Pu2Pt2Ga in P4/mbm; HSE06 (remark: not the ground state); computed electronic band gap: 0.00 eV